[r²SCAN + SOC] chalcopyrite CdSnSb2, holes in the valence band (remark: The undoped crystal's own electrons and holes change the coefficient by 10 μV/K or more up to 10¹⁹ per cm³ at 300 K, up to 10¹⁹ at 600 K and up to 10²⁰ at 900 K, and the second set's often at heavier doping and lower temperature too. Those values, of which some even have their sign reversed, hang on the gap, and on giving electrons and holes the same relaxation time. r2SCAN usually makes a gap too narrow): thermopower S with 1e+18 carriers/cm³ at room temperature = 20 μV K⁻¹, thermopower S with 1e+19 carriers/cm³ at room temperature = 173 μV K⁻¹, thermopower S with 1e+20 carriers/cm³ at room temperature = 68 μV K⁻¹
[r²SCAN + SOC] BaAu2SiSe3S (P1), electrons: thermopower S with 1e+18 carriers/cm³ at room temperature = -339 μV K⁻¹, thermopower S with 1e+19 carriers/cm³ at room temperature = -156 μV K⁻¹, thermopower S with 1e+20 carriers/cm³ at room temperature = -46 μV K⁻¹
[HSE06 + SOC] Ni2In-type SrF2, holes in the valence band: thermopower S with 1e+18 carriers/cm³ at room temperature = 689 μV K⁻¹, thermopower S with 1e+19 carriers/cm³ at room temperature = 491 μV K⁻¹, thermopower S with 1e+20 carriers/cm³ at room temperature = 297 μV K⁻¹, thermopower S with 1e+21 carriers/cm³ at room temperature = 134 μV K⁻¹
[r²SCAN + SOC] K3BP2 (#15), holes in the valence band: thermopower S with 1e+18 carriers/cm³ at room temperature = 583 μV K⁻¹, thermopower S with 1e+19 carriers/cm³ at room temperature = 388 μV K⁻¹, thermopower S with 1e+20 carriers/cm³ at room temperature = 213 μV K⁻¹, thermopower S with 1e+21 carriers/cm³ at room temperature = 89 μV K⁻¹
[HSE06 + SOC] SrSn2O3 (#54), n-type conduction: thermopower S with 1e+18 carriers/cm³ at room temperature = -563 μV K⁻¹, thermopower S with 1e+19 carriers/cm³ at room temperature = -366 μV K⁻¹, thermopower S with 1e+20 carriers/cm³ at room temperature = -181 μV K⁻¹, thermopower S with 1e+21 carriers/cm³ at room temperature = -47 μV K⁻¹
[HSE06 + SOC] O3-NaRhO2, holes in the valence band: thermopower S with 1e+18 carriers/cm³ at room temperature = 786 μV K⁻¹, thermopower S with 1e+19 carriers/cm³ at room temperature = 588 μV K⁻¹, thermopower S with 1e+20 carriers/cm³ at room temperature = 390 μV K⁻¹, thermopower S with 1e+21 carriers/cm³ at room temperature = 193 μV K⁻¹
[HSE06 + SOC] Tl2GeS3 (#2), n-type conduction: thermopower S with 1e+18 carriers/cm³ at room temperature = -483 μV K⁻¹, thermopower S with 1e+19 carriers/cm³ at room temperature = -291 μV K⁻¹, thermopower S with 1e+20 carriers/cm³ at room temperature = -142 μV K⁻¹, thermopower S with 1e+21 carriers/cm³ at room temperature = -62 μV K⁻¹
[r²SCAN + SOC] Li3P7 (P212121), holes: thermopower S with 1e+18 carriers/cm³ at room temperature = 579 μV K⁻¹, thermopower S with 1e+19 carriers/cm³ at room temperature = 382 μV K⁻¹, thermopower S with 1e+20 carriers/cm³ at room temperature = 193 μV K⁻¹, thermopower S with 1e+21 carriers/cm³ at room temperature = 51 μV K⁻¹